Simulation summary

* gaseous IrCp(CO)(OH2), name: aqua(carbonyl)(cyclopentadienyl)iridium: binary-encounter-Bethe (BEB) theory on G0W0 levels//ωB97X-D3(BJ) (remark: not checked against measurements) total electron-impact ionization cross section Q<sub>ion</sub>(50 eV) 25.6 Å², total electron-impact ionization cross section Q<sub>ion</sub>(70 eV) 26.7 Å², total electron-impact ionization cross section Q<sub>ion</sub>(100 eV) 26.0 Å², total electron-impact ionization cross section Q<sub>ion</sub>(200 eV) 20.7 Å², total electron-impact ionization cross section Q<sub>ion</sub>(500 eV) 12.3 Å², total electron-impact ionization cross section Q<sub>ion</sub>(1000 eV) 7.45 Å²
* gaseous W(CO)3, name: tricarbonyltungsten: binary-encounter-Bethe (BEB) theory on G0W0 levels//ωB97X-D3(BJ) (remark: not checked against measurements) total electron-impact ionization cross section Q<sub>ion</sub>(50 eV) 15.4 Å², total electron-impact ionization cross section Q<sub>ion</sub>(70 eV) 16.4 Å², total electron-impact ionization cross section Q<sub>ion</sub>(100 eV) 16.2 Å², total electron-impact ionization cross section Q<sub>ion</sub>(200 eV) 13.2 Å², total electron-impact ionization cross section Q<sub>ion</sub>(500 eV) 8.00 Å², total electron-impact ionization cross section Q<sub>ion</sub>(1000 eV) 4.91 Å²